We ran r2SCAN+D3(BJ) on wurtzite InN (space group P63mc) (+1.5% shear strain between [11-20] and [0001]) and found that its lowest q = 0 optical phonon frequency ν_opt (minus sign if imaginary) is 86.36 cm⁻¹.
When CdHgS2 (space group P3m1) (-1% uniaxial strain along [11-20]) is calculated with Stillinger-Weber (force field), the atomic volume is 24.9 Å3/atom.